formula; case; theory; remark; highest hydrogen mode frequency, harmonic [1/cm]; q_Bader(H) [e]
an O vacancy holding one H in amorphous InGaZnO4 (cooled at 3 K/ps); charge +1, with H bonded to Ga at 1.71 Å, Zn at 1.82 Å, Zn at 1.89 Å, and 2.52 Å from the nearest O; r2SCAN; "a learned potential made the glass; this method's wavenumbers just missed their lab check"; 1553; -0.49